DFT results

monoclinic ZrO2 (P2_1/c, #14), scandium-fluorine pair (Sc_Zr–F_O), charge +1, spin 1/2, on the O site with 3 Zr at a mean 2.09 Å, about C1 symmetry, nucleus: Zr with 7 O at 2.05 to 2.24 Å, 2.19 Å from the atom with the most spin / PBEsol on HSE06 geometries / ⁹¹Zr quadrupole coupling constant CQ: -20.6 MHz / local spin population from Voronoi analysis: -0.012 electrons
α-quartz SiO2 (P3221), C on Si's site next to Zr on Si's site, charge -1, spin 1/2, about C1 symmetry, nucleus: Zr with 5 O at 1.94 to 2.13 Å, part of the defect, 3.04 Å from the atom with the most spin / HSE06 (remark: a lower, rearranged state exists) / ⁹¹Zr quadrupole coupling constant CQ: -53.7 MHz / nuclear quadrupole coupling asymmetry η: 0.31 / local spin population from Voronoi analysis: 0.032 electrons / net s-electron spin within the atom's projector augmented-wave sphere: 0.007 electrons / PAW-sphere p spin population of the atom: 0.001 electrons / d-projected spin magnetization within the atom's PAW sphere: 0.027 electrons
ZrSiO4 (I41/amd), La on Zr's site, charge +1, spin 1, about C1 symmetry, nucleus: Zr with 8 O at 2.05 to 2.31 Å, 2.11 Å from the atom with the most spin / PBEsol on HSE06 geometries (remark: the defect's images may have set the spin's place) / ⁹¹Zr quadrupole coupling constant CQ: -27.5 MHz / local spin population from Voronoi analysis: -0.010 electrons
bixbyite In2O3 (Ia-3), Mg on In's site next to Zr on In's site, charge +1, spin 1/2, on the In site with 6 O at a mean 2.18 Å and the In site with 6 O at a mean 2.19 Å, about C1 symmetry, nucleus: Zr with 6 O at 2.05 to 2.20 Å, part of the defect, 4.98 Å from the atom with the most spin / HSE06 / ⁹¹Zr quadrupole coupling constant CQ: 34.0 MHz / nuclear quadrupole coupling asymmetry η: 0.17 / local spin population from Voronoi analysis: 0.000 electrons